Calculated properties

A surface Ni atom (bonded to 4 Si, and to C of the adsorbate; level with the adsorbate-free surface's top heavy atom) beside reacted CF2 (split into CF (on Ni and Si) and F (on Si)) on bare NiSi(010), in the setting Pnma, whose b is the shortest axis (coverage 0.89 per nm²) was studied in RPBE ΔSCF on r²SCAN+rVV10 geometries (remark: its lab check passed, but had no case like this; the thin slab distorts; the surface is metastable, as it has a lower form; its calibration, in a metal, may not carry over; other products may be lower), where its Ni 2p3/2 core-level binding energy relative to E_F (calibrated against one experimental peak) equals 852.98 eV.
the aqueous cleavage of the Si-N bond of Si(NH2)2-NH in the ring Si(NH2)2NH(SiH2NH) (a cluster model of silicon nitride) by water (3 further explicit waters, in pure water, a second alternative to the lowest path found, associative path) was studied in LC-ωPBE-D3(BJ)/SMD//B3LYP-D4 (remark: this method missed its lab check; ωB97M-V's Si-N barriers are far below those from measured etch rates), where its ΔG‡ at 25 °C (maximum rise in G from the reactants or any prior minimum) equals 66.2 kJ/mol.
An unsupported 1.18-nm-thick nanosheet with (100) faces, made of platinum in Fm-3m (conduction along [011] at 300 K, 6 atomic planes thick) was studied in DFT-PBEsol (remark: not checked against measurements), where its ballistic conductance divided by width (G_b/W) equals 24.4 G₀/nm, its ballistic Landauer conductance per cross-sectional area G/A equals 1.61 ×10¹⁵ S/m², its area-normalized ballistic conductance relative to bulk equals 0.753 and its bulk-normalized conductivity (CRTA, same τ as bulk) equals 0.521.
Within r²SCAN+rVV10, B3-type Al0.83Sc0.17N with Y at 8.33% cation-site occupancy (fully relaxed Al36Sc8Y4N48 supercell, one special quasi-random structure) is found to have a V/N_cation of 23.08 Å³.
anatase TiO2 with 2 La for Ti and 1 Mo for Ti in 8 formula units (lowest arrangement found, stress-free, space group P1, the ideal anatase cell's axes a ≤ b, single domain at 0 K and fixed strain) was studied in DFT (LDA) (remark: the same calculation in r2SCAN+rVV10 missed its lab check; the anatase cell is probably only metastable; the anatase cell is partly reconstructed), where its Tr(ε_static)/3 equals 28.9, its a-axis static dielectric constant equals 38.2, its static permittivity ε_b equals 31.8 and its total (ionic + electronic) dielectric constant in the c direction equals 16.7.
a symmetric Σ5 [001] tilt grain boundary on the (310) plane of CsCl-type RuAl containing Ni in place of Ru (1.18 solute atoms/nm²) was studied in LAK + Landauer transport (remark: the same calculation in r2SCAN missed its lab check on pure metals' clean boundaries; the solute hardly binds there; the solute's site lies off the boundary plane; may not be converged), where its increase in resistance-area product over the clean boundary equals 0.19 fΩ m², its specific resistance equals 2.76 fΩ m², its mean electron reflection probability equals 78.2 % and its conductance per area from the Landauer formula equals 0.2838 ×10¹⁵ S/m².
Within r²SCAN-D4/SMD//B3LYP-D4, Si(CH3)3(OSi(OH)3) + HF → SiF(CH3)3 + Si(OH)4 (in water) (1 mol dm⁻³ in pure water, undissociated forms, no explicit solvent) (remark: checked against only a few measurements; the continuum hydrates HF too weakly) is found to have a change in Gibbs energy on reaction at 25 °C of -41.7 kJ/mol.
The etch step F2(g) → F (on a further Si) + F (on its neighbour Si and a further Si), with the surface's Si-Si parted (the first reaction of F2 near the Ge-Si back bond of (*Si)2GeF2; once the site has reacted with 1 F2; Ge in place of the reacting Si atom) on Si(100)-(2×1):F with one F on each dimer atom (surface area of 1.18 nm² per cell) was studied in r²SCAN+rVV10 (remark: the saddle may be that of another motion), where its zero-point correction to the activation barrier from the adsorbed state equals -0.01 eV and its ZPVE correction to the saddle-point energy relative to isolated reactants equals 0.01 eV.
Within rev-vdW-DF2, Ni_4 cluster on 1L-MoS2 (not reacted with the substrate) (remark: the same calculation in r2SCAN+rVV10 missed its lab check) is found to have an energy of the heaped or upright form less the flat-lying form of 0.45 eV.
wurtzite AlN with Be on 8.33% of the cation sites and Hf on 8.33% of the cation sites (stress-free, one quasi-random Al40Be4Hf4N48 cell) was studied in DFT-r2SCAN (remark: the same calculation in r2SCAN+rVV10 missed its lab check), where its ε_xx^∞ (x ⊥ c) equals 4.52 and its optical dielectric constant along the c-axis equals 4.78.
Within LAK ΔSCF on r²SCAN geometries, an O atom (of a hydroxyl; neighbours Ga at 1.87 Å (which has 4 O), In at 2.27 Å (5 O); H at 0.993 Å; 0.99 Å from the defect) at an O vacancy holding two H (charge +2; as one H on metal and a hydroxyl; the missing O was bonded to 3 In and 1 Ga; nearest metals In at 2.1 Å, In at 2.2 Å, Ga at 2.3 Å, In at 2.4 Å and Ga at 3.4 Å) in InGaZnO4 with an amorphous structure (remark: a learned potential made the glass; without the cell's charged background, about 0.2 eV higher per unit of positive charge) is found to have a XPS chemical shift ΔE_b of the O 1s level relative to its mean in the defect-free film of 1.42 eV.
the breaking of the Si-N bond by HF2⁻(aq) in SiN_x modeled as the cluster Si(OH)3-NHSi(OH)3 (associative pathway, 3 additional explicit waters, etchant concentration 1 mol/L) was studied in ωB97M-V/C-PCM//B3LYP-D4 (remark: this method missed its lab check), where its Gibbs energy change ΔG for forming the prereaction complex from the separated reactants at 25 °C equals 0.7 kJ/mol, its Gibbs energy of activation Δ‡G for TS1 measured from the isolated reactants (formation of the Si-F bond, 25 °C) equals 47.5 kJ/mol, its free energy of the adduct intermediate relative to the isolated reactants at 25 °C equals -11.3 kJ/mol, its Gibbs free energy of TS2 (Si–N bond cleavage) relative to the separated reactants at 25 °C equals -3.1 kJ/mol and its Gibbs free energy of the product complex relative to the separated reactants at 25 °C equals -41.3 kJ/mol.